DFT results

rhombohedral ordered Cd0.8Zn0.2Se in R-3m | MACE-MPA-0 (machine-learned potential) (remark: without LO-TO splitting) | maximum zone-center phonon frequency (no LO-TO splitting): 153 cm⁻¹
rhombohedral HfLu2MgO6 in R-3 | MACE-MPA-0 (machine-learned potential) (remark: without LO-TO splitting) | maximum zone-center phonon frequency (no LO-TO splitting): 648 cm⁻¹
hexagonal ordered Si0.5Sn0.5 in P6_3mc, -1.5% (0001) biaxial strain, out-of-plane dimension fixed | LDA (remark: without LO-TO splitting) | maximum zone-center phonon frequency (no LO-TO splitting): 370 cm⁻¹
monoclinic Pt3TiS3Se5 in Pm, at the lattice parameters of ZrPt3S3Se5 | r2SCAN+D3(BJ) (remark: without LO-TO splitting) | maximum zone-center phonon frequency (no LO-TO splitting): 369 cm⁻¹
orthorhombic MnBa2O3 in Immm, at the lattice parameters of Sr2MnO3 | PBEsol (remark: without LO-TO splitting) | maximum zone-center phonon frequency (no LO-TO splitting): 591 cm⁻¹
monoclinic ordered Ga0.25Sc0.25Al0.5N in Cm | PBEsol (remark: without LO-TO splitting) | maximum zone-center phonon frequency (no LO-TO splitting): 709 cm⁻¹
orthorhombic PdIrO4 in Cmmm, +2.25% (001) biaxial strain, out-of-plane dimension fixed | r2SCAN (remark: without LO-TO splitting) | maximum zone-center phonon frequency (no LO-TO splitting): 661 cm⁻¹
tetragonal AlMoW2 in P4_2/mmc | EAM (force field) (remark: without LO-TO splitting) | maximum zone-center phonon frequency (no LO-TO splitting): 326 cm⁻¹